First-principles data

At the r2SCAN meta-GGA level, ScIrO4 (space group P2_1/c, monoclinic) shows a field gradient Vzz (Ir) of -17.3 ×10²¹ V/m² and a field gradient's asymmetry (Ir) of 0.92.

According to r2SCAN meta-GGA, Ca4PtAg (space group P4/mmm, tetragonal) has a field gradient Vzz (Pt) of 0.30 ×10²¹ V/m² and a field gradient's asymmetry (Pt) of 0.00.

According to r²SCAN+rVV10, Y8AuSb3Te4 (space group R-3m, rhombohedral) has a field gradient Vzz (Au) of -13.9 ×10²¹ V/m², a field gradient's asymmetry (Au) of 0.00, a quadrupole coupling size (Au) of 183 MHz, a highest NQR line (Au) of 91.7 MHz and a field gradient's asymmetry (Sb) of 0.03.

According to r²SCAN+rVV10, C8H6Cl2HgN4 (space group P2/c, monoclinic) has a field gradient Vzz (Hg) of -3.58 ×10²¹ V/m², a field gradient's asymmetry (Hg) of 0.10, a quadrupole coupling size (Hg) of 33.5 MHz and a highest NQR line (Hg) of 16.8 MHz.

At the r2SCAN meta-GGA level, Sr6Au2S (space group Pnnm, orthorhombic) shows a field gradient Vzz (Au) of 5.26 ×10²¹ V/m², a field gradient's asymmetry (Au) of 0.29, a quadrupole coupling size (Au) of 69.5 MHz and a highest NQR line (Au) of 35.2 MHz.

At the r2SCAN meta-GGA level, Y6Mg5Au (space group Cmmm, orthorhombic) shows a field gradient Vzz (Au) of -5.29 ×10²¹ V/m², a field gradient's asymmetry (Au) of 1, a quadrupole coupling size (Au) of 69.9 MHz and a highest NQR line (Au) of 40.3 MHz.

According to r2SCAN meta-GGA, La3AuAl3Ge2 (space group P-62m) has a field gradient Vzz (Au) of -4.99 ×10²¹ V/m² and a field gradient's asymmetry (Au) of 0.00.

At the r²SCAN+rVV10 level, CsRb2AuO2 (space group Pnma, orthorhombic) shows a field gradient Vzz (Au) of -58.4 ×10²¹ V/m², a field gradient's asymmetry (Au) of 0.00, a quadrupole coupling size (Au) of 772 MHz and a highest NQR line (Au) of 386 MHz.